Calculated properties

DFT (PBEsol) run on SrGeF₆ (strontium hexafluorogermanate) (R-3m, #166) finished: elastic stiffness coefficient c13 = 38.23 GPa, elastic stiffness coefficient c33 = 145.6 GPa, elastic stiffness coefficient c44 = 26.50 GPa, Hill-averaged Poisson ratio = 0.342, longitudinal wave velocity of the polycrystalline aggregate = 4.518 km s⁻¹, polycrystalline transverse sound velocity = 2.215 km s⁻¹
optPBE-vdW run on CuRh (I4₁/amd, #141) finished: elastic stiffness coefficient c13 = 154.6 GPa, elastic stiffness coefficient c33 = 260.2 GPa, elastic stiffness coefficient c44 = 95.20 GPa, Hill-averaged Poisson ratio = 0.341, longitudinal wave velocity of the polycrystalline aggregate = 5.120 km s⁻¹, polycrystalline transverse sound velocity = 2.517 km s⁻¹
DFT (PBEsol) run on GePtSiTi (P4mm, #99) finished: elastic stiffness coefficient c13 = 128.4 GPa, elastic stiffness coefficient c33 = 291.3 GPa, elastic stiffness coefficient c44 = 79.84 GPa, Hill-averaged Poisson ratio = 0.364
r2SCAN meta-GGA run on F₆MnTl (R-3, #148) finished: elastic stiffness coefficient c13 = 13.62 GPa, elastic stiffness coefficient c33 = 45.22 GPa, elastic stiffness coefficient c44 = 29.44 GPa, highest spin moment of any atom = 2.879 μB, Hill-averaged Poisson ratio = 0.068, longitudinal wave velocity of the polycrystalline aggregate = 2.395 km s⁻¹
DFT (PBEsol) run on Al₈Fe₄Ti (I4/mmm, #139), pressure: 5 GPa finished: elastic stiffness coefficient c13 = 75.13 GPa, elastic stiffness coefficient c33 = 324.3 GPa, elastic stiffness coefficient c44 = 81.26 GPa, highest spin moment of any atom = 1.225 μB, Hill-averaged Poisson ratio = 0.240, longitudinal wave velocity of the polycrystalline aggregate = 7.883 km s⁻¹
DFT-LDA run on LiSbSe₂ (R-3m, #166) finished: elastic stiffness coefficient c13 = 30.83 GPa, elastic stiffness coefficient c33 = 70.19 GPa, elastic stiffness coefficient c44 = 31.71 GPa, Hill-averaged Poisson ratio = 0.244, longitudinal wave velocity of the polycrystalline aggregate = 4.081 km s⁻¹, polycrystalline transverse sound velocity = 2.375 km s⁻¹
r2SCAN meta-GGA run on Sc2InO (R-3m) finished: elastic stiffness coefficient c13 = 60.26 GPa, elastic stiffness coefficient c33 = 208.0 GPa, elastic stiffness coefficient c44 = 72.81 GPa, Hill-averaged Poisson ratio = 0.227, longitudinal wave velocity of the polycrystalline aggregate = 6.095 km s⁻¹, polycrystalline transverse sound velocity = 3.622 km s⁻¹
DFT (PBEsol) run on RuCo2AlC (P4/mmm) finished: elastic stiffness coefficient c13 = 128.0 GPa, elastic stiffness coefficient c33 = 574.9 GPa, elastic stiffness coefficient c44 = 113.9 GPa, highest spin moment of any atom = 0.421 μB, magnetocrystalline anisotropy per atom (positive favours an easy axis over an easy plane) = 0.000 meV atom⁻¹, K_MCA (> 0 for an easy axis) = 0.001 MJ/m³
DFT (PBEsol) run on Ag2CdSiS4 (I-42m) finished: elastic stiffness coefficient c13 = 60.40 GPa, elastic stiffness coefficient c33 = 85.32 GPa, elastic stiffness coefficient c44 = 22.97 GPa, Hill-averaged Poisson ratio = 0.379, longitudinal wave velocity of the polycrystalline aggregate = 4.473 km s⁻¹, polycrystalline transverse sound velocity = 1.975 km s⁻¹
DFT (PBEsol) run on FeNi₄Pd₃ (I4/mmm, #139) finished: elastic stiffness coefficient c13 = 175.7 GPa, elastic stiffness coefficient c33 = 278.0 GPa, elastic stiffness coefficient c44 = 125.0 GPa, highest spin moment of any atom = 3.015 μB, Hill-averaged Poisson ratio = 0.311, longitudinal wave velocity of the polycrystalline aggregate = 5.678 km s⁻¹
DFT (PBEsol) run on AlCoIrMn (P4/nmm, #129) finished: elastic stiffness coefficient c13 = 181.9 GPa, elastic stiffness coefficient c33 = 305.3 GPa, elastic stiffness coefficient c44 = 136.1 GPa, highest spin moment of any atom = 2.994 μB, atomic orbital magnetic moment (most magnetic element) = 0.048 μB, Hill-averaged Poisson ratio = 0.310
DFT (PBEsol) run on CsKNaSb (P-3m1, #164) finished: elastic stiffness coefficient c13 = 7.18 GPa, elastic stiffness coefficient c33 = 18.49 GPa, elastic stiffness coefficient c44 = 8.28 GPa, Hill-averaged Poisson ratio = 0.229
HSE06 hybrid DFT run on IrNi₂Ta (P4/mmm, #123) finished: elastic stiffness coefficient c13 = 192.6 GPa, elastic stiffness coefficient c33 = 382.9 GPa, elastic stiffness coefficient c44 = 161.7 GPa, Hill-averaged Poisson ratio = 0.293, longitudinal wave velocity of the polycrystalline aggregate = 5.361 km s⁻¹, polycrystalline transverse sound velocity = 2.901 km s⁻¹
r2SCAN meta-GGA run on BeSc2SiN4 (I-42m) finished: elastic stiffness coefficient c13 = 135.9 GPa, elastic stiffness coefficient c33 = 263.5 GPa, elastic stiffness coefficient c44 = 46.21 GPa, Hill-averaged Poisson ratio = 0.363, longitudinal wave velocity of the polycrystalline aggregate = 8.389 km s⁻¹, polycrystalline transverse sound velocity = 3.895 km s⁻¹
r2SCAN meta-GGA run on GaLa₂Te (R-3m, #166) finished: elastic stiffness coefficient c13 = 42.24 GPa, elastic stiffness coefficient c33 = 86.54 GPa, elastic stiffness coefficient c44 = 42.34 GPa, Hill-averaged Poisson ratio = 0.314, longitudinal wave velocity of the polycrystalline aggregate = 3.691 km s⁻¹, polycrystalline transverse sound velocity = 1.923 km s⁻¹
HSE06+D3(BJ) run on Ga₄SSeTe₂ (R3m, #160) finished: elastic stiffness coefficient c13 = 14.73 GPa, elastic stiffness coefficient c33 = 43.78 GPa, elastic stiffness coefficient c44 = 15.39 GPa, Hill-averaged Poisson ratio = 0.231
DFT (PBEsol) run on AgScSe₂ (P3m1, #156) finished: elastic stiffness coefficient c13 = 56.81 GPa, elastic stiffness coefficient c33 = 106.5 GPa, elastic stiffness coefficient c44 = 11.36 GPa, Hill-averaged Poisson ratio = 0.384, longitudinal wave velocity of the polycrystalline aggregate = 4.010 km s⁻¹, polycrystalline transverse sound velocity = 1.741 km s⁻¹
DFT (PBEsol) run on Co₂Mg₂Sn (P4/mbm, #127) finished: elastic stiffness coefficient c13 = 55.52 GPa, elastic stiffness coefficient c33 = 124.7 GPa, elastic stiffness coefficient c44 = 48.21 GPa, highest spin moment of any atom = 0.491 μB, Hill-averaged Poisson ratio = 0.319, longitudinal wave velocity of the polycrystalline aggregate = 5.057 km s⁻¹
DFT (PBEsol) run on Co₄GaPt₄ (I4/mmm, #139) finished: elastic stiffness coefficient c13 = 193.0 GPa, elastic stiffness coefficient c33 = 330.2 GPa, elastic stiffness coefficient c44 = 147.5 GPa, highest spin moment of any atom = 1.780 μB, Hill-averaged Poisson ratio = 0.309, longitudinal wave velocity of the polycrystalline aggregate = 4.817 km s⁻¹
rVV10 run on S₈TaV₂W (P3m1, #156) finished: elastic stiffness coefficient c13 = 11.58 GPa, elastic stiffness coefficient c33 = 55.82 GPa, elastic stiffness coefficient c44 = 9.01 GPa, highest spin moment of any atom = 0.829 μB, Hill-averaged Poisson ratio = 0.274
r2SCAN meta-GGA run on Ca₂LaO₆Ta (R-3, #148) finished: elastic stiffness coefficient c13 = 75.16 GPa, elastic stiffness coefficient c33 = 198.2 GPa, elastic stiffness coefficient c44 = 59.28 GPa, Hill-averaged Poisson ratio = 0.295, longitudinal wave velocity of the polycrystalline aggregate = 6.231 km s⁻¹, polycrystalline transverse sound velocity = 3.362 km s⁻¹
r2SCAN meta-GGA run on Rb2CdSnTe4 (I-42m) finished: elastic stiffness coefficient c13 = 8.00 GPa, elastic stiffness coefficient c33 = 47.91 GPa, elastic stiffness coefficient c44 = 8.94 GPa, Hill-averaged Poisson ratio = 0.253, longitudinal wave velocity of the polycrystalline aggregate = 2.479 km s⁻¹, polycrystalline transverse sound velocity = 1.425 km s⁻¹
r2SCAN meta-GGA run on K2CdSnCl6 (R3) finished: elastic stiffness coefficient c13 = 23.33 GPa, elastic stiffness coefficient c33 = 27.36 GPa, elastic stiffness coefficient c44 = 9.95 GPa, Hill-averaged Poisson ratio = 0.371, longitudinal wave velocity of the polycrystalline aggregate = 3.641 km s⁻¹, polycrystalline transverse sound velocity = 1.651 km s⁻¹
HISS run on KHI2 (R-3m) finished: elastic stiffness coefficient c13 = 7.22 GPa, elastic stiffness coefficient c33 = 17.54 GPa, elastic stiffness coefficient c44 = 1.01 GPa, Hill-averaged Poisson ratio = 0.422, longitudinal wave velocity of the polycrystalline aggregate = 1.884 km s⁻¹, polycrystalline transverse sound velocity = 0.692 km s⁻¹